Ba2ZrTiO6 in Fm-3m / r2SCAN / lattice constant a: 8.195 Å
orthorhombic NbTi2N3 in Immm, no. 71 / PBE / lattice constant a: 3.036 Å / lattice constant b: 4.311 Å / lattice constant c: 9.168 Å
CoNi4Si10 in I4/mmm, As substituting for Si (site 3 of 3), 10% As / PBE / lattice constant a: 3.859 Å / lattice constant c: 27.51 Å / mean distance from the doped site to its 10 nearest neighbours: 2.636 Å / change in volume per atom: 3.020 %
orthorhombic InCuPI in I2_12_12_1, no. 24, Pd(Cu), dopant: Pd, 12.5% / PBE / lattice constant a: 5.835 Å / lattice constant b: 6.120 Å / lattice constant c: 12.63 Å / mean distance from the doped site to its 2 nearest neighbours: 2.291 Å / change in volume per atom: 0.278 %
rhombohedral NiCoSi4 in R-3m, no. 166 / PBEsol / lattice constant a: 3.768 Å / lattice constant c: 18.51 Å / density: 5.032 g/cm³ / mean distance to the nearest neighbour: 2.291 Å / shortest distance between two atoms: 2.276 Å
HfZrSi2O8 in I-4m2, Sb substituting for Si (site 2 of 2), 25% Sb / PBEsol / lattice constant a: 6.626 Å / lattice constant c: 6.176 Å / mean distance from the doped site to its 4 nearest neighbours: 1.987 Å / change in volume per atom: 4.494 %
rhombohedral AlGaSc2O6 in R3, no. 146, Sn(Ga), substituted fraction x = 1/4 / PBE / lattice constant a: 5.207 Å / lattice constant c: 13.93 Å / mean distance from the doped site to its 6 nearest neighbours: 2.220 Å / change in volume per atom: 2.314 %
rhombohedral Ge3Si in R-3m, no. 166, Ga(Ge) (site 2 of 3), in-plane biaxial strain of +1%, (0001) orientation (pseudocubic {111}), 1-in-24 substitution / PBE / lattice constant a: 4.057 Å / lattice constant c: 39.27 Å / mean distance from the doped site to its 4 nearest neighbours: 2.470 Å / change in volume per atom: 0.344 %